1. amorphous In-Zn mixed oxide with a molar In-to-Zn ratio of 1:5, Zn atom (with a share of the trapped electrons; neighbours O at 1.98, 2.05 and 2.12 Å; nearest metal Zn at 2.37 Å; 2.39 Å from the defect) at interstitial H (charge -1; as a hydroxyl; nearest metals Zn at 2.4 Å, Zn at 2.5 Å, Zn at 2.7 Å, Zn at 2.8 Å and Zn at 2.8 Å): r²SCAN (remark: a learned potential made the glass; it may ionize in a larger cell; metals trap two of the electrons, and in HSE06 such forms are almost never as stable as charge +1) gain ΔNs in sphere-integrated s-state occupation, referenced to the same atom in the defect-free system 0.08
2. diamond cubic Si, point defect W_Si, uncharged, 2 unpaired e⁻: PBEsol (partly with r²SCAN force constants) + T-matrix (remark: not checked against measurements; leaves out scattering by the defect's spin or reorientation; from a small supercell, whose images affect the defect strongly) lowest resonance frequency in phonon scattering from the phase shifts, including broad resonances 1.9 THz
3. wurtzite GaN, Ca_Ga-Sn_Ga complex, charge +1, spin 1/2, about C1 symmetry, nucleus: Ga with 4 N at 1.92 to 1.95 Å, 1.95 Å from the atom with the most spin: HSE (remark: the isotropic part lacks core polarization) smallest-magnitude principal value of the ⁶⁹Ga hyperfine tensor -95.3 MHz, gallium-69 hyperfine parameter along the principal axis of second-strongest coupling -98.2 MHz, principal value of A(⁶⁹Ga) with the greatest magnitude -100 MHz
4. monoclinic Ga2O3, point defect Sr_Ga, charge +1, spin 1, on the Ga site with 6 O at a mean 2.00 Å, about Cs symmetry, nucleus: O with 2 Ga at 1.89 to 2.07 Å and 1 Sr at 2.39 Å, with the most spin, mean of 2 alike: HSE (remark: a lower, rearranged state exists) ¹⁷O HFC principal value Aii (lowest in magnitude) 3.12 MHz, intermediate-magnitude principal value of the ¹⁷O hyperfine tensor 3.91 MHz, largest-magnitude principal value of the ¹⁷O hyperfine tensor -141 MHz, core-polarization contribution to the ¹⁷O isotropic hyperfine coupling constant 41.1 MHz
5. (0001)-oriented wurtzite AlN between short-circuited titanium-terminated TiN(111) electrodes, 8 cation planes thick, rock-salt TiN strained to fit the film, abrupt single-domain model, with 1/3 N added for each outermost cation at its top interface, polarized toward the top interface: RPBE on r²SCAN+rVV10 geometries (remark: not checked against measurements; includes any change in the interface's reconstruction) ΔE vs. the stoichiometric interface (ref. N2, 0 K, uncorrected) -1.47 eV per N added
6. cubic InP (space group F-43m, #216), point defect Na_In, charge -1, spin 1/2, about C3v symmetry, nucleus: In with 4 P at 2.55 to 2.56 Å, 4.52 Å from the atom with the most spin, mean of 3 alike: PBEsol on HSE06 geometries net spin within the atom's Voronoi cell -0.001 electrons
7. gas-phase dissociative ionization e⁻ + CoCp(CO)(NCMe) → CoCp(NCMe)⁺ (rearranged) + CO + 2 e⁻, NCMe: acetonitrile: B2GP-PLYP-D3(BJ)//ωB97X-D3(BJ) (remark: not checked against measurements; a ground state's spin is unsure) thermochemical threshold at 0 K 7.96 eV
8. YAG (Y3Al5O12) (space group Ia-3d, #230), point defect Ir_Y: r²SCAN with HSE06 band edges (remark: the carriers may be the host's own; a charge may not be stable) most positive stable charge state 3 e
9. aqueous cleavage of the Si-Si bond of SiH2(NH2)-SiH3 (a cluster model of silicon-rich nitride) by F⁻, explicit solvation by 3 further H2O, 1 mol dm⁻³ etchant, by an associative mechanism: PBE0-D3(BJ)/SMD//B3LYP-D4 (remark: this method missed its lab check) reactant-complex free energy at 25 °C, referenced to the free reactants 29.1 kJ mol⁻¹, Gibbs free energy change at 25 °C from the separated reactants to transition state 1 (Si-F bond-forming step) 51.9 kJ mol⁻¹, ΔG for forming the first intermediate, an adduct, from the separate reactants at 25 °C 38.4 kJ mol⁻¹, TS2 free energy referenced to the free reactants (H-transfer step, T = 25 °C) 48.5 kJ mol⁻¹, G_rel of intermediate 2 (adduct, 25 °C, reference: reactants at infinite separation) 35.1 kJ mol⁻¹, G_rel of the 3rd TS (Si-O bond-forming step, T = 25 °C, zero at separated reactants) 70.6 kJ mol⁻¹
10. amorphous Ga-Zn mixed oxide with a molar Ga-to-Zn ratio of 1:1, O atom (bonded to 2 Ga and 1 Zn; 2.41 Å from the defect) at interstitial H (charge -1; as a hydroxyl; nearest metals Zn at 2.4 Å, Zn at 2.5 Å, Ga at 2.6 Å, Ga at 2.8 Å and Zn at 3.0 Å): LAK on r²SCAN geometries (remark: such values missed their lab check; a learned potential made the glass; metals trap two of the electrons; includes a lasting rearrangement of the glass) electric quadrupole coupling constant C_Q of the O-17 nucleus 4.68 MHz
11. the gas-phase reaction [Lu(OMe)3]2 → 2 Lu(OMe)3: a collision-limit estimate on ωB97M(2)//PBE0-D3(BJ) (remark: not checked against measurements) log10(k∞,max/s⁻¹) at 200 °C -12.3, log10(k∞,max/s⁻¹) at 300 °C -6.7, log10(k∞,max/s⁻¹) at 400 °C -2.8
12. hydroxylated m-HfO2(-111) surface with 2.3 nm⁻² terminal OH, 2.3 nm⁻² bridging OH and 2.3 nm⁻² H2O, reaction O-H* + WF6 → O-WF5* + HF (first ligand exchange), calculated in a cell of 1.31 square nanometers: HSE06-D3(BJ)//r²SCAN+rVV10 (remark: not checked against measurements) ΔE_rxn (separated reactants → separated products, best site found) -1.59 eV
13. monoclinic ZrO2, Si_Zr-Si_Zr complex, ground-state structure at each charge state q: DD-r²SCAN (remark: the supercell may bias an open shell's anisotropy; not checked against measurements) lowest principal elastic dipole moment at charge +1 and EF = Ev (positive sign: defect expands the lattice) -26.8 eV, middle of the three eigenvalues of the elastic dipole P, charge state q = +1, Fermi level pinned at the VBM, P > 0 for expansion -8.6 eV, maximum eigenvalue of the elastic dipole tensor Pij for q = +1 and EF = E_VBM (positive = expansive) 0.8 eV
14. a single Ta adatom at an A step (with a square microfacet) of Ir(111): transition-state theory on r²SCAN+rVV10 (remark: this method missed its lab check on barriers) jump rate per path over the step edge to the lower terrace at 25 °C 1.1e-09 s⁻¹, jump rate per path over the step edge to the lower terrace at 100 °C 2.2e-05 s⁻¹, jump rate per path over the step edge to the lower terrace at 250 °C 1.8 s⁻¹, jump rate per path over the step edge to the lower terrace at 400 °C 940 s⁻¹
15. quartz (SiO2) (space group P3221, #154), Ga_Si-Mg_Si complex, charge 0, spin 1/2, about C1 symmetry, nucleus: Si with 4 O at 1.60 to 1.62 Å, 3.58 Å from the atom with the most spin: r²SCAN on HSE06 geometries (remark: the isotropic part lacks core polarization) ²⁹Si isotropic hyperfine coupling constant 0.41 MHz, anisotropic ²⁹Si hyperfine constant b (A∥ = a + 2b) -0.29 MHz
16. diamond-cubic Ge (space group Fd-3m), interstitial Cr, charge +1, 5 unpaired electrons, no free-carrier scattering, 1e20 defects/cm³: HSE06 (partly with r²SCAN force constants) + T-matrix and Boltzmann transport (remark: the same calculation in r2SCAN missed its lab check on dopants that give free carriers; leaves out scattering by the defect's spin or reorientation) average inverse relaxation time for phonon-defect scattering at 0.5 THz 0.018 ns⁻¹, average inverse relaxation time for phonon-defect scattering at 1 THz 0.41 ns⁻¹, average inverse relaxation time for phonon-defect scattering at 1.5 THz 5.3 ns⁻¹, average inverse relaxation time for phonon-defect scattering at 2 THz 65 ns⁻¹, average inverse relaxation time for phonon-defect scattering at 3 THz 29 ns⁻¹, average inverse relaxation time for phonon-defect scattering at 4 THz 100 ns⁻¹
17. amorphous phase of In-Ga-Zn-O with 5:1:3 cation stoichiometry, In atom (neighbours O at 2.07, 2.12, 2.15 and 2.23 Å; nearest metal Ga at 2.98 Å; 2.04 Å from the defect) with the most spin in its sphere at an O vacancy with one H 2.3 Å away (charge 0; as H on metal; the missing O was bonded to 3 In and 1 Zn; the metals nearest to the vacant site are In at 1.9 Å, In at 2.0 Å, In at 2.7 Å, Zn at 2.7 Å and In at 3.4 Å): r²SCAN (remark: not checked against measurements; a learned potential made the glass; the structure isn't a minimum in HSE06; this method's Ga and In couplings were 30 to 70% too small in two measured radicals; the isotropic part lacks core polarization; this form is never the stable one in HSE06) A_iso(¹¹⁵In) 1529 MHz, smallest-magnitude principal value of the ¹¹⁵In hyperfine tensor 1464 MHz, ¹¹⁵In HFCC (intermediate-magnitude principal component) 1467 MHz, principal hyperfine parameter Aii of ¹¹⁵In (largest in magnitude) 1657 MHz
18. bare α-Al2O3(0001), surface Al atom (bonded to 3 O, and to F of the adsorbate; 0.4 Å above the adsorbate-free surface's top heavy atom) beside reacted SF4 (split into F3S (on O) and F (on Al)), coverage 0.73 per nm²: HSE06 ΔSCF on r²SCAN+rVV10 geometries (remark: its lab check passed, but had no case like this; other products may be lower) Al 2p3/2 core-level shift with respect to the substrate line -0.60 eV
19. AlN(10-10) surface with every topmost Al capped by one NH2 and every topmost N by one H, Al atom (in CH6AlN2; bonded to N and C, and to 2 N of the surface) of the adsorbed product of the step N-AlMe2* + N2H4 → N-AlMe(NHNH2)* + CH4 (earlier: AlMe3 monomer binds at N-H and loses Me as CH4), adsorbed at an areal density of 1.08/nm²: PBEsol ΔSCF on r²SCAN+rVV10 geometries (remark: its lab check passed, but had no case like this; its calibration, in a metal, may not carry over; the product may have lower forms) Al 2p3/2 binding energy (referenced to the vacuum level of the adsorbate-free surface, calibrated to one measured line) 77.12 eV
20. amorphous phase of In-Ga-Zn-O with 3:2:1 cation stoichiometry, O atom (bonded to 1 In, 1 Ga and 1 Zn; 3.43 Å from the defect) at interstitial H (charge -1; as H on metal; nearest metals Ga at 1.5 Å, In at 2.3 Å, Ga at 3.4 Å, Ga at 3.7 Å and Zn at 3.8 Å): HSE06 on r²SCAN geometries (remark: such values missed their lab check; a learned potential made the glass; usually not the lowest form at this charge; includes a lasting rearrangement of the glass) electric quadrupole coupling constant C_Q of the O-17 nucleus 5.14 MHz
21. PdSi (space group Pnma, #62), unsupported (100) film with a thickness of 0.84 nm, made, 12 atomic layers, Si termination top and bottom, bulk-truncated d12(Si–Pd) = 0.97 Å: RPBE on rescaled r²SCAN geometries Fermi-level DOS per atom 0.252 states/(eV atom)
22. TiTaN2 (space group I41/amd, #141), Zn diffusion by exchange with a vacancy, ordered compound, not a random alloy, X_N–V_N pair (X = migrating atom): PBEsol on r²SCAN geometries (remark: not checked against measurements) impurity–vacancy binding energy (positive if attractive) 0.79 eV
23. missing O atom near the interface of SiO2 on a relaxed Si0.25Ge0.75(001) substrate, 0.1 Å into the Si0.25Ge0.75 from interface 1, total charge 0, reaction: Si-Si + HF → Si-F + H-Si: HSE (remark: one path at one site in one model; an end point may not be fully relaxed; not checked against measurements) Ea (forward) 1.92 eV, activation energy of the reverse reaction 1.81 eV, total-energy change from initial to final state 0.10 eV
24. pristine anatase TiO2(101), ordered monolayer of the carboxylic acid C7HF5O2 (R-COOH → RCOO* + H*, R = pentafluorophenyl, H* on a surface anion), 2-molecule cell, 2.07 molecules/nm²: rev-vdW-DF2 ⟨N_bonds⟩ (molecule–surface) 2 per molecule, average O(molecule)–Ti(surface) bond distance 2.08 angstrom
25. amorphous In-Ga-Zn oxide (In:Ga:Zn = 1:3:6), O atom (bonded to 1 Ga and 3 Zn; 3.80 Å from the defect) at an O vacancy (charge +2; the missing O was bonded to 1 Ga and 2 Zn; nearest metals Zn at 2.3 Å, Zn at 2.4 Å, Ga at 2.5 Å, Zn at 2.9 Å and Ga at 3.0 Å): r²SCAN (remark: not checked against measurements; a learned potential made the glass; without the cell's charged background, about 0.2 eV higher per unit of positive charge; with the core hole its sign may differ) initial-state O 1s core-level shift (CLS) from the mean O binding energy in the defect-free film 0.20 eV, initial-state oxygen 1s core-electron binding energy minus that of the same atom without the defect 0.04 eV
26. rutile SnO2 (space group P42/mnm), F on O's site next to Zn on Sn's site, charge 0, spin 1/2, about Cs symmetry, nucleus: Sn with 6 O at 2.01 to 2.14 Å, 2.14 Å from the atom with the most spin: HSE (remark: the isotropic part lacks core polarization) smallest-magnitude principal value of the ¹¹⁹Sn hyperfine tensor 137 MHz, intermediate-magnitude principal value of the ¹¹⁹Sn hyperfine tensor 140 MHz, tin-119 hyperfine tensor eigenvalue with the largest absolute value 155 MHz
27. the gas-phase dissociative ionization e⁻ + Cu(acac)(py) → Cu(py) + acac⁺ (rearranged) + 2 e⁻, acac: acetylacetonato, py: pyridine: ωB97M-V//ωB97X-D3(BJ) (remark: not checked against measurements) thermochemical threshold at 0 K 12.42 eV
28. amorphous phase of In-Ga-Zn-O with 1:3:2 cation stoichiometry, Ga atom (bonded to 4 O; 3.80 Å from the defect) at an O vacancy holding one H (charge +1; as H on metal; the missing O was bonded to 2 Ga and 1 Zn; nearest metals Ga at 1.8 Å, Zn at 2.0 Å, Ga at 2.8 Å, Zn at 3.3 Å and Ga at 3.5 Å): r²SCAN (remark: such values missed their lab check; a learned potential made the glass; includes a lasting rearrangement of the glass) ⁷¹Ga quadrupolar coupling constant C_Q -11.8 MHz, asymmetry ηQ of the quadrupole coupling tensor 0.29
29. amorphous In-Ga-Zn oxide (In:Ga:Zn = 2:3:1), O atom (bonded to 3 In; to 3 In and 1 Ga without the defect; 2.81 Å from the defect) at interstitial H (charge -1; as a hydroxyl; nearest metals Ga at 2.5 Å, In at 2.6 Å, In at 2.7 Å, In at 3.0 Å and In at 3.2 Å): r²SCAN (remark: such values missed their lab check; a learned potential made the glass; it may ionize in a larger cell; metals trap two of the electrons, and in HSE06 such forms are almost never as stable as charge +1) electric quadrupole coupling constant C_Q of the O-17 nucleus 3.81 MHz, asymmetry ηQ of the quadrupole coupling tensor 0.52
30. PtAl2 (space group Fm-3m, #225), K impurity, Δμi ≤ 0 and vacancy E_f ≥ 0 as the only bounds on the rich limits, no limits from other compounds: r²SCAN (remark: this method missed its lab check; this route is in doubt) activation energy for Al-vacancy-mediated diffusion at equilibrium under Pt-rich conditions, referenced to the most stable site 1.15 eV, Al-rich equilibrium activation enthalpy of diffusion via V_Al, with its most stable site as the zero of energy 3.80 eV
31. Ti(N(CH3)2)2Cl2 adsorbed on Si-terminated C54-TiSi2(111) precovered with 3.7 N(CH3)2 per nm², 1.36 nm² of surface per periodic cell: optB88-vdW//rev-vdW-DF2 (remark: the same calculation in rev-vdW-DF2 missed its lab check on clean surfaces; it binds differently on the clean surface) change in adsorption energy relative to the clean surface (positive = weaker binding) 1.14 eV
32. exchange reaction Si(CH3)3(N(CH3)2) (g) + GeH4 (g) → SiH(CH3)2(N(CH3)2) (g) + GeH3CH3 (g): r²SCAN-D4//ωB97X-D3(BJ) (remark: not checked against measurements) activation enthalpy at 298 K relative to the separated reactants on the singlet surface 302.5 kJ mol⁻¹